free pair of neutral copper and platinum atoms, lowest state found, classical two-body scattering using the repulsive portion of V(R), COM collision energy by scalar-relativistic r²SCAN (remark: not checked against measurements) -> momentum-transport cross section for collisions at 100 eV 4.35 Å², momentum-transport cross section for collisions at 300 eV 2.83 Å², momentum-transport cross section for collisions at 1000 eV 1.63 Å², momentum-transport cross section for collisions at 3000 eV 0.923 Å²
free pair of neutral magnesium and titanium atoms, lowest state found, classical two-body scattering using the repulsive portion of V(R), COM collision energy by scalar-relativistic PBE0 (remark: not checked against measurements) -> momentum-transport cross section for collisions at 100 eV 3.09 Å², momentum-transport cross section for collisions at 300 eV 1.63 Å², momentum-transport cross section for collisions at 1000 eV 0.725 Å², momentum-transport cross section for collisions at 3000 eV 0.320 Å²
an isolated pair of neutral N and Y atoms, lowest electronic state found, classical scattering by the repulsive part of the potential, by centre-of-mass energy by scalar-relativistic MP2 (remark: not checked against measurements) -> momentum-transport cross section for collisions at 100 eV 2.53 Å², momentum-transport cross section for collisions at 300 eV 1.53 Å², momentum-transport cross section for collisions at 1000 eV 0.723 Å², momentum-transport cross section for collisions at 3000 eV 0.318 Å²
free pair of neutral iron and arsenic atoms, lowest state found, classical two-body scattering using the repulsive portion of V(R), COM collision energy by scalar-relativistic PBE0 (remark: not checked against measurements) -> momentum-transport cross section for collisions at 100 eV 3.65 Å², momentum-transport cross section for collisions at 300 eV 2.29 Å², momentum-transport cross section for collisions at 1000 eV 1.21 Å², momentum-transport cross section for collisions at 3000 eV 0.606 Å²
free pair of neutral tellurium and barium atoms, lowest state found, classical two-body scattering using the repulsive portion of V(R), COM collision energy by scalar-relativistic MP2 (remark: not checked against measurements) -> momentum-transport cross section for collisions at 100 eV 6.57 Å², momentum-transport cross section for collisions at 300 eV 4.02 Å²
free pair of neutral hydrogen and chlorine atoms, lowest state found, classical two-body scattering using the repulsive portion of V(R), COM collision energy by scalar-relativistic Hartree-Fock (remark: not checked against measurements) -> momentum-transport cross section for collisions at 100 eV 0.742 Å², momentum-transport cross section for collisions at 300 eV 0.301 Å², momentum-transport cross section for collisions at 1000 eV 0.0837 Å², momentum-transport cross section for collisions at 3000 eV 0.0217 Å²
an isolated pair of neutral Ba and Bi atoms, lowest electronic state found, classical scattering by the repulsive part of the potential, by centre-of-mass energy by scalar-relativistic ωB97M-V (remark: not checked against measurements) -> momentum-transport cross section for collisions at 100 eV 6.77 Å², momentum-transport cross section for collisions at 300 eV 4.25 Å², momentum-transport cross section for collisions at 1000 eV 2.42 Å², momentum-transport cross section for collisions at 3000 eV 1.34 Å²
an isolated pair of neutral C and Ag atoms, lowest electronic state found, classical scattering by the repulsive part of the potential, by centre-of-mass energy by scalar-relativistic MP2 (remark: not checked against measurements) -> momentum-transport cross section for collisions at 100 eV 2.44 Å², momentum-transport cross section for collisions at 300 eV 1.47 Å², momentum-transport cross section for collisions at 1000 eV 0.720 Å², momentum-transport cross section for collisions at 3000 eV 0.315 Å²
free pair of neutral silicon and argon atoms, lowest state found, classical two-body scattering using the repulsive portion of V(R), COM collision energy by scalar-relativistic r²SCAN (remark: not checked against measurements) -> momentum-transport cross section for collisions at 100 eV 3.35 Å², momentum-transport cross section for collisions at 300 eV 1.77 Å², momentum-transport cross section for collisions at 1000 eV 0.766 Å², momentum-transport cross section for collisions at 3000 eV 0.323 Å²
free pair of neutral calcium and cadmium atoms, lowest state found, classical two-body scattering using the repulsive portion of V(R), COM collision energy by scalar-relativistic Hartree-Fock (remark: not checked against measurements) -> momentum-transport cross section for collisions at 100 eV 4.44 Å², momentum-transport cross section for collisions at 300 eV 2.60 Å², momentum-transport cross section for collisions at 1000 eV 1.39 Å², momentum-transport cross section for collisions at 3000 eV 0.694 Å²
free pair of neutral beryllium and indium atoms, lowest state found, classical two-body scattering using the repulsive portion of V(R), COM collision energy by scalar-relativistic Hartree-Fock (remark: not checked against measurements) -> momentum-transport cross section for collisions at 100 eV 2.44 Å², momentum-transport cross section for collisions at 300 eV 1.34 Å², momentum-transport cross section for collisions at 1000 eV 0.581 Å², momentum-transport cross section for collisions at 3000 eV 0.241 Å²
free pair of neutral rubidium and zirconium atoms, lowest state found, classical two-body scattering using the repulsive portion of V(R), COM collision energy by scalar-relativistic PBE0 (remark: not checked against measurements) -> momentum-transport cross section for collisions at 100 eV 5.09 Å², momentum-transport cross section for collisions at 300 eV 3.10 Å², momentum-transport cross section for collisions at 1000 eV 1.61 Å², momentum-transport cross section for collisions at 3000 eV 0.838 Å²
an isolated pair of neutral Pt and Au atoms, lowest electronic state found, classical scattering by the repulsive part of the potential, by centre-of-mass energy by scalar-relativistic r²SCAN (remark: not checked against measurements) -> momentum-transport cross section for collisions at 100 eV 5.76 Å², momentum-transport cross section for collisions at 300 eV 3.86 Å², momentum-transport cross section for collisions at 1000 eV 2.31 Å², momentum-transport cross section for collisions at 3000 eV 1.35 Å²
free pair of neutral germanium and xenon atoms, lowest state found, classical two-body scattering using the repulsive portion of V(R), COM collision energy by scalar-relativistic PBE0 (remark: not checked against measurements) -> momentum-transport cross section for collisions at 100 eV 5.08 Å², momentum-transport cross section for collisions at 300 eV 3.09 Å², momentum-transport cross section for collisions at 1000 eV 1.71 Å², momentum-transport cross section for collisions at 3000 eV 0.891 Å²
free pair of neutral gallium and rhenium atoms, lowest state found, classical two-body scattering using the repulsive portion of V(R), COM collision energy by scalar-relativistic PBE0 (remark: not checked against measurements) -> momentum-transport cross section for collisions at 100 eV 4.54 Å², momentum-transport cross section for collisions at 300 eV 2.89 Å², momentum-transport cross section for collisions at 1000 eV 1.65 Å², momentum-transport cross section for collisions at 3000 eV 0.930 Å²
an isolated pair of neutral Ne and Co atoms, lowest electronic state found, classical scattering by the repulsive part of the potential, by centre-of-mass energy by scalar-relativistic LDA (remark: not checked against measurements) -> momentum-transport cross section for collisions at 100 eV 2.47 Å², momentum-transport cross section for collisions at 300 eV 1.39 Å², momentum-transport cross section for collisions at 1000 eV 0.665 Å², momentum-transport cross section for collisions at 3000 eV 0.308 Å²
free pair of neutral argon and platinum atoms, lowest state found, classical two-body scattering using the repulsive portion of V(R), COM collision energy by scalar-relativistic r²SCAN (remark: not checked against measurements) -> momentum-transport cross section for collisions at 100 eV 4.19 Å², momentum-transport cross section for collisions at 300 eV 2.65 Å², momentum-transport cross section for collisions at 1000 eV 1.47 Å², momentum-transport cross section for collisions at 3000 eV 0.761 Å²
free pair of neutral magnesium and tellurium atoms, lowest state found, classical two-body scattering using the repulsive portion of V(R), COM collision energy by scalar-relativistic ωB97M-V (remark: not checked against measurements; the basis may hold a barely bound electron too tightly) -> momentum-transport cross section for collisions at 3000 eV 0.545 Å²
free pair of neutral titanium and copper atoms, lowest state found, classical two-body scattering using the repulsive portion of V(R), COM collision energy by scalar-relativistic LDA (remark: not checked against measurements) -> momentum-transport cross section for collisions at 100 eV 3.14 Å², momentum-transport cross section for collisions at 300 eV 1.92 Å², momentum-transport cross section for collisions at 1000 eV 1.02 Å², momentum-transport cross section for collisions at 3000 eV 0.530 Å²
free pair of neutral gold and thallium atoms, lowest state found, classical two-body scattering using the repulsive portion of V(R), COM collision energy by scalar-relativistic MP2 (remark: not checked against measurements) -> momentum-transport cross section for collisions at 100 eV 6.19 Å², momentum-transport cross section for collisions at 300 eV 4.12 Å²
an isolated pair of neutral C and Mg atoms, lowest electronic state found, classical scattering by the repulsive part of the potential, by centre-of-mass energy by scalar-relativistic CCSD(T) (remark: not checked against measurements) -> momentum-transport cross section for collisions at 100 eV 1.69 Å², momentum-transport cross section for collisions at 300 eV 0.831 Å², momentum-transport cross section for collisions at 1000 eV 0.339 Å², momentum-transport cross section for collisions at 3000 eV 0.116 Å²
free pair of neutral iridium and thallium atoms, lowest state found, classical two-body scattering using the repulsive portion of V(R), COM collision energy by scalar-relativistic CCSD(T) (remark: not checked against measurements; less sure, as one determinant describes the pair poorly) -> momentum-transport cross section for collisions at 100 eV 5.97 Å², momentum-transport cross section for collisions at 300 eV 3.98 Å²
free pair of neutral fluorine and krypton atoms, lowest state found, classical two-body scattering using the repulsive portion of V(R), COM collision energy by scalar-relativistic r²SCAN (remark: not checked against measurements) -> momentum-transport cross section for collisions at 100 eV 2.71 Å², momentum-transport cross section for collisions at 300 eV 1.64 Å², momentum-transport cross section for collisions at 1000 eV 0.794 Å², momentum-transport cross section for collisions at 3000 eV 0.355 Å²
free pair of neutral boron and antimony atoms, lowest state found, classical two-body scattering using the repulsive portion of V(R), COM collision energy by scalar-relativistic Hartree-Fock (remark: not checked against measurements) -> momentum-transport cross section for collisions at 100 eV 2.72 Å², momentum-transport cross section for collisions at 300 eV 1.50 Å², momentum-transport cross section for collisions at 1000 eV 0.697 Å², momentum-transport cross section for collisions at 3000 eV 0.294 Å²